Simulation summary

Compound	Symmetry	Case	Functional	Calculated E_g^dir [eV]	measured
calcium tantalum oxide Ca3Ta2O8	C2/m, monoclinic	-	r2SCAN+D3(BJ)-ATM	4.992	-
Cu2GeS2Te	Imm2, orthorhombic	-1% axial strain in the [010] direction	mBJ	0.709	-
Bi2Te3	R-3c	-	LDA (VWN)	0.584	Bi2Te3 (R-3m): smallest direct gap 0.18 eV
barium indium oxide Ba3In2O6	I4/mmm, tetragonal	+1% axial strain in the [110] direction	HSE	2.780	-